DFT results

At the PBE level, a palladium-on-platinum substitution (Pd_Pt) in damiaoite (PtIn2) (site fraction 1/8) shows a DOS within ~0.4 eV of EF of 0.418 states/eV per atom.
According to PBEsol, rhombohedral Al2 Nb1 Ru4 Ti1 (R-3m, no. 166) (remark: doubtful) has a DOS within ~0.4 eV of EF of 0.449 states/eV per atom.
According to LDA, a bismuth-on-tantalum substitution (Bi_Ta) in 1T-tantalum disulphide (dopant: Bi, 25%) has a DOS within ~0.4 eV of EF of 0.352 states/eV per atom.
At the r2SCAN+D3(BJ) level, indium on a lattice site (In_Ag) in hcp metallic silver (P63/mmc, no. 194) (dopant: In, 6.25%) shows a DOS within ~0.4 eV of EF of 0.249 states/eV per atom.
At the LDA level, hexagonal Ge2 Ir1 Mn1 (P6/mmm, no. 191) shows a DOS within ~0.4 eV of EF of 0.543 states/eV per atom, a spin polarization near the Fermi level of -8.36 % and a maximum local spin moment of 1.746 μ_B.
According to SCAN, monoclinic Ge2 Si3 Sn3 (Cm, no. 8) has a DOS within ~0.4 eV of EF of 0.137 states/eV per atom and an enthalpy of mixing ΔH_mix from the Cm end members Sn3Ge5 and Sn3Si5 of 18.08 meV atom⁻¹.
At the r2SCAN+rVV10 level, a neutral molybdenum vacancy defect (v_Mo) in orthorhombic Mo1 Si4 W1 (Cmmm, no. 65) (supercell size: 36 atoms) shows a DOS within ~0.4 eV of EF of 0.104 states/eV per atom.
According to PBEsol, an iodine-on-tellurium substitution (I_Te) in hexagonal lutetium monotelluride (LuTe) (P63/mmc, no. 194) (dopant: I, 12.5%) has a DOS within ~0.4 eV of EF of 0.676 states/eV per atom.